DFT (PBE) run on NiCo2S4 (Fd-3m), +1.5% uniaxial strain along [001] finished: calculated E_gap = 0.00 eV [observed: unstrained NiCo2S4 (spinel, Fd-3m): band gap = 0 eV (metallic, no gap)]
DFT (PBEsol) run on CsRbGeBr₃I₃ (C2) finished: calculated E_gap = 0.00 eV
rSCAN run on ordered In₀.₅Ga₀.₂₅Sc₀.₂₅N (Pm), on the lattice of In2GaAlN4 finished: calculated E_gap = 1.54 eV
DFT (PBEsol) run on Mg2Al5 (C2/m) finished: calculated E_gap = 0.00 eV